First-principles data

According to PBEsol, BaSrLa2Ni2O8 (#38) (remark: doubtful: the cell and its end members may not have kept one structure) has an excess enthalpy over a mechanical mixture of Cmcm SrLaNiO4 and Cmcm BaLaNiO4 of 3.565 meV atom⁻¹.